Computed values

When an O atom (neighbours Ga at 1.86 Å (which has 4 O), Zn at 1.95 Å (4 O), In at 2.10 Å (5 O)) in amorphous InGaZnO4 (defect-free, quenched sample 1, 1 eV broadening, energy scale calibrated to ZnO's measured peak) is calculated with r2SCAN with a full core hole (remark: such values missed their lab check; a learned potential made the glass), the onset of the O K-edge absorption (where the cross-section reaches 0.25 Mb) is 531.65 eV, the centroid of the O K-edge absorption (over 528 to 548 eV) is 538.67 eV, the peak energy of the O K-edge absorption (1st of 3 peaks) is 534.5 eV, the peak energy of the O K-edge absorption (2nd of 3 peaks) is 537.6 eV and the peak energy of the O K-edge absorption (3rd of 3 peaks) is 541.3 eV.